Q: What does HSE12 give for orthorhombic AlRu6Ti5 (Immm)?
A: The volume is 14 Å³/atom.

Task: estimate the PET-OMat-S (machine-learned potential) result for tetragonal CeNi2P2 (I4/mmm).
Answer: volume 15 Å³/atom

Q: What does SCAN+rVV10 give for trigonal FIrSe (P3m1)?
A: The volume is 16 Å³/atom.

Q: What does DFT-r2SCAN give for rhombohedral Cu3Mg2Pd (R-3m)?
A: The volume is 15 Å³/atom.

Q: What does DFT-HSE06 give for monoclinic BaO3Sn2 (C2/c) (under an applied pressure of 2 GPa)?
A: The volume is 20 Å³/atom.

Q: What does DFT-PBEsol give for orthorhombic AlCuW (Imma)?
A: The volume is 13 Å³/atom.

Q: What does DFT-r2SCAN give for orthorhombic Nb2PtZr (Ama2) (under an applied pressure of 1.5 GPa)?
A: The volume is 18 Å³/atom.

Task: estimate the HSE06+D3 result for BClBrI (P21/m).
Answer: volume 37 Å³/atom